Task: estimate the transition-state theory on r²SCAN+rVV10 result for the etch step (*GeH)(*Si)2SiH + HCl(g) → (*GeH)(*Si)SiHCl + *SiH (HCl breaking the Si-Si back bond) on Si0.5Ge0.5(100)-2×1 with one H saturating the dangling bond of each dimer atom (silicon atom with starting bonds of 1.49 Å to hydrogen, 2.35 and 2.36 Å to silicon and 2.46 Å to germanium, losing the 2.36 Å bond, 1.22 nm² simulation cell) (remark: this method missed its lab check on barriers; a lower path may exist; one random arrangement of the alloy).
Answer: log10 of the rate of crossing the barrier in s⁻¹ (from the gas at 1 Torr, per free site, 25 °C) -16.5, log10 of the rate of crossing the barrier in s⁻¹ (from the gas at 1 Torr, per free site, 250 °C) -8.0, log10 of the rate of crossing the barrier in s⁻¹ (from the gas at 1 Torr, per free site, 600 °C) -3.4, log10 of the rate constant of crossing the barrier in s⁻¹ (from the adsorbed state, 25 °C) -10.0 and log10 of the rate constant of crossing the barrier in s⁻¹ (from the adsorbed state, 250 °C) -0.6

Task: estimate the transition-state theory on ωB97M-V//r²SCAN+rVV10 with a CCSD(T) cluster correction result for the reaction SiH4(g) + Cl* → H* + SiH3Cl(g) (exchange with a surface group; the two bonds swap partners) at a surface Si atom on Cl-covered Si(001)-2×1 (2.36 nm² cell) (remark: not checked against measurements).
Answer: log10 of the rate of crossing the barrier in s⁻¹ (from the gas at 1 Torr, per free site, 400 °C) -9.3, log10 of the rate of crossing the barrier in s⁻¹ (from the gas at 1 Torr, per free site, 600 °C) -6.4, log10 of the rate of crossing the barrier in s⁻¹ (from the gas at 1 Torr, per free site, 800 °C) -4.6 and log10 of the rate of crossing the barrier in s⁻¹ (from the gas at 1 Torr, per free site, 1000 °C) -3.3

Q: What does transition-state theory on HSE06-D3(BJ)//r²SCAN+rVV10 give for the etch step (*N)2(*NH)Si(OH) + H2O(g) → (*N)2Si(OH)2···*NH2 (H2O adding across the Si-N back bond (to *NH)) on β-Si3N4(0001) with surface group densities of 6.0 nm⁻² for NH2 and 6.0 nm⁻² for NH (A_cell = 1.50 nm²) (remark: r2SCAN+rVV10 missed its lab check on barriers)?
A: The log10 of the rate of crossing the barrier in s⁻¹ (from the gas at 1 Torr, per free site, 25 °C) is -24.9, the log10 of the rate of crossing the barrier in s⁻¹ (from the gas at 1 Torr, per free site, 250 °C) is -13.4, the log10 of the rate of crossing the barrier in s⁻¹ (from the gas at 1 Torr, per free site, 600 °C) is -7.2, the log10 of the rate constant of crossing the barrier in s⁻¹ (from the adsorbed state, 25 °C) is -22.9, the log10 of the rate constant of crossing the barrier in s⁻¹ (from the adsorbed state, 250 °C) is -8.1 and the log10 of the rate constant of crossing the barrier in s⁻¹ (from the adsorbed state, 600 °C) is -0.2.

Task: estimate the transition-state theory on RPBE//r²SCAN+rVV10 result for the etch step *Hf + *OH + HCl(g) → *Hf-Cl + H2O(g) (HCl turning OH into H2O) on aminated m-HfO2(001) with 3.8 bridging NH2 and 3.8 bridging OH per nm² (1.06 nm² slab cell) (remark: not checked against measurements; the products lie above the transition state; the surface is metastable, as it has a lower form).
Answer: log10 of the rate of crossing the barrier in s⁻¹ (from the gas at 1 Torr, per free site, 25 °C) -4.2, log10 of the rate of crossing the barrier in s⁻¹ (from the gas at 1 Torr, per free site, 250 °C) -1.3 and log10 of the rate of crossing the barrier in s⁻¹ (from the gas at 1 Torr, per free site, 600 °C) 0.3

Task: estimate the transition-state theory on HSE06-D3(BJ)//r²SCAN+rVV10 result for the ligand transfer F* + SiCl2(CH3)2 → Cl* + SiFCl(CH3)2, which hands Cl to a top Sn atom (originally bonded to 6 F) on SnF4(001) surface (1.65 nm² slab cell) (remark: r2SCAN+rVV10 missed its lab check on barriers; a higher saddle may lie on the way).
Answer: log10 of the rate of crossing the barrier in s⁻¹ (from the gas at 1 Torr, per free site, 150 °C) -6.6, log10 of the rate of crossing the barrier in s⁻¹ (from the gas at 1 Torr, per free site, 250 °C) -5.4, log10 of the rate of crossing the barrier in s⁻¹ (from the gas at 1 Torr, per free site, 350 °C) -4.6, log10 of the rate constant of crossing the barrier in s⁻¹ (from the adsorbed state, 150 °C) 5.1 and log10 of the rate constant of crossing the barrier in s⁻¹ (from the adsorbed state, 250 °C) 6.6

Q: What does transition-state theory on rev-vdW-DF2//r²SCAN+rVV10 give for the etch step (*O)SiF3 + HF(g) → *OH + SiF4(g) (HF breaking the last Si-O back bond, with a neighbouring group of the surface as the proton's relay; once the site has reacted with 2 HF) on OH-covered SiO2 (101) surface (α-cristobalite model) with 4.9 (Si-O)3Si-OH groups per nm² (1.63 nm² slab cell) (remark: r2SCAN+rVV10 missed its lab check on barriers)?
A: The log10 of the rate of crossing the barrier in s⁻¹ (from the gas at 1 Torr, per free site, 250 °C) is -10.5, the log10 of the rate of crossing the barrier in s⁻¹ (from the gas at 1 Torr, per free site, 600 °C) is -6.1, the log10 of the rate constant of crossing the barrier in s⁻¹ (from the adsorbed state, 25 °C) is -19.4, the log10 of the rate constant of crossing the barrier in s⁻¹ (from the adsorbed state, 250 °C) is -6.7 and the log10 of the rate constant of crossing the barrier in s⁻¹ (from the adsorbed state, 600 °C) is 0.1.

Task: estimate the transition-state theory on HSE06-D3(BJ)//r²SCAN+rVV10 result for the etch step *Al + *OH + HCl(g) → *Al-Cl + H2O(g) (HCl turning OH into H2O) on AlN(10-10) with each topmost Al capped by one OH and each topmost N by one H (A_cell = 0.93 nm²) (remark: not checked against measurements; a higher saddle may lie on the way; the saddle covers only a later part of the step; the surface is metastable, as it has a lower form).
Answer: log10 of the rate of crossing the barrier in s⁻¹ (from the gas at 1 Torr, per free site, 25 °C) 2.8, log10 of the rate of crossing the barrier in s⁻¹ (from the gas at 1 Torr, per free site, 250 °C) 2.4, log10 of the rate of crossing the barrier in s⁻¹ (from the gas at 1 Torr, per free site, 600 °C) 2.2, log10 of the rate constant of crossing the barrier in s⁻¹ (from the start of the path, 25 °C) 2.0, log10 of the rate constant of crossing the barrier in s⁻¹ (from the start of the path, 250 °C) 6.6 and log10 of the rate constant of crossing the barrier in s⁻¹ (from the start of the path, 600 °C) 9.1

Q: What does transition-state theory on HSE06-D3(BJ)//r²SCAN+rVV10 give for the ligand transfer F* + SiHCl(CH3)2 → Cl* + SiHF(CH3)2, which hands Cl to a top Al atom (originally bonded to 4 F and 2 O) on a-AlOF (1.39 nm² slab cell) (remark: r2SCAN+rVV10 missed its lab check on barriers; one site of one small amorphous model; the starting site has a lower form)?
A: The log10 of the rate of crossing the barrier in s⁻¹ (from the gas at 1 Torr, per free site, 150 °C) is -4.7, the log10 of the rate of crossing the barrier in s⁻¹ (from the gas at 1 Torr, per free site, 250 °C) is -3.7, the log10 of the rate of crossing the barrier in s⁻¹ (from the gas at 1 Torr, per free site, 350 °C) is -2.9, the log10 of the rate constant of crossing the barrier in s⁻¹ (from the adsorbed state, 150 °C) is -2.1, the log10 of the rate constant of crossing the barrier in s⁻¹ (from the adsorbed state, 250 °C) is 0.7 and the log10 of the rate constant of crossing the barrier in s⁻¹ (from the adsorbed state, 350 °C) is 2.6.

Q: What does transition-state theory on HSE06-D3(BJ)//r²SCAN+rVV10 give for the reaction Zn(CH3)2(g) → ZnCH3* + CH3* (dissociative adsorption) at the two atoms of one dimer (bare As and bare As) on β phase of the clean GaAs(001)-c(4×4) surface (dimer located midway along its block, lateral cell area 1.28 nm²) (remark: r2SCAN+rVV10 missed its lab check on barriers; other bonds change too)?
A: The log10 of the rate of crossing the barrier in s⁻¹ (from the gas at 1 Torr, per free site, 400 °C) is -3.5, the log10 of the rate of crossing the barrier in s⁻¹ (from the gas at 1 Torr, per free site, 550 °C) is -2.5, the log10 of the rate of crossing the barrier in s⁻¹ (from the gas at 1 Torr, per free site, 700 °C) is -1.7, the log10 of the rate constant of crossing the barrier in s⁻¹ (from the adsorbed state, 400 °C) is 3.2, the log10 of the rate constant of crossing the barrier in s⁻¹ (from the adsorbed state, 550 °C) is 5.0 and the log10 of the rate constant of crossing the barrier in s⁻¹ (from the adsorbed state, 700 °C) is 6.2.

Task: estimate the transition-state theory on rev-vdW-DF2//r²SCAN+rVV10 result for the etch step (*Ge)(*GeH)2GeH + HF(g) → (*Ge)(*GeH)2GeF + H2(g) (HF replacing H) on H-terminated Ge(110) (one H per surface Ge atom) (A_cell = 1.36 nm²) (remark: r2SCAN+rVV10 missed its lab check on barriers).
Answer: log10 of the rate of crossing the barrier in s⁻¹ (from the gas at 1 Torr, per free site, 25 °C) -14.9, log10 of the rate of crossing the barrier in s⁻¹ (from the gas at 1 Torr, per free site, 250 °C) -7.0, log10 of the rate of crossing the barrier in s⁻¹ (from the gas at 1 Torr, per free site, 600 °C) -2.7 and log10 of the rate constant of crossing the barrier in s⁻¹ (from the adsorbed state, 25 °C) -8.5

Task: estimate the transition-state theory on r²SCAN+rVV10 result for the etch step (*C)3SiH + H(g) → (*C)2SiH2 + *C• (H• breaking the Si-C back bond, from the Si side) on hydrogen-terminated 4H-SiC(0001) with one Si-H bond per top-layer Si atom (A_cell = 0.98 nm²) (remark: this method missed its lab check on barriers; a lower path may exist; on the hexagonally stacked one of this polytype's two terraces; semilocal DFT tends to lower or remove radicals' barriers).
Answer: log10 of the rate of crossing the barrier in s⁻¹ (from the gas at 1 Torr, per free site, 25 °C) -4.6, log10 of the rate of crossing the barrier in s⁻¹ (from the gas at 1 Torr, per free site, 250 °C) -0.5 and log10 of the rate of crossing the barrier in s⁻¹ (from the gas at 1 Torr, per free site, 600 °C) 1.6

Task: estimate the transition-state theory on RPBE//r²SCAN+rVV10 result for the ligand transfer F* + SiCl4 → Cl* + SiFCl3, which hands Cl to the added Hf atom (originally bonded to 6 F) on HfF4(100) surface with one added formula unit of HfF4 (1.52 nm² slab cell) (remark: r2SCAN+rVV10 missed its lab check on barriers).
Answer: log10 of the rate of crossing the barrier in s⁻¹ (from the gas at 1 Torr, per free site, 150 °C) -14.1, log10 of the rate of crossing the barrier in s⁻¹ (from the gas at 1 Torr, per free site, 250 °C) -11.4 and log10 of the rate of crossing the barrier in s⁻¹ (from the gas at 1 Torr, per free site, 350 °C) -9.6

Task: estimate the transition-state theory on r²SCAN+rVV10 result for the reaction (O)2TiCl2* + H2O → (O)2TiCl(OH)* + HCl (co-reactant's ligand exchange; following O-H* + TiCl4 → O-TiCl3* + HCl and then O-H* + O-TiCl3* → (O)2TiCl2* + HCl; the grafted Ti is bonded to two O of the surface) on OH-terminated anatase TiO2(001) with 4.7 terminal OH groups per nm² (in-plane supercell area 1.28 nm²) (remark: this method missed its lab check on barriers; the products lie above the transition state).
Answer: log10 of the rate of crossing the barrier in s⁻¹ (from the gas at 1 Torr, per free site, 100 °C) 3.4, log10 of the rate of crossing the barrier in s⁻¹ (from the gas at 1 Torr, per free site, 200 °C) 2.9, log10 of the rate of crossing the barrier in s⁻¹ (from the gas at 1 Torr, per free site, 300 °C) 2.6, log10 of the rate of crossing the barrier in s⁻¹ (from the gas at 1 Torr, per free site, 400 °C) 2.4, log10 of the rate constant of crossing the barrier in s⁻¹ (from the adsorbed state, 100 °C) 5.3 and log10 of the rate constant of crossing the barrier in s⁻¹ (from the adsorbed state, 200 °C) 6.9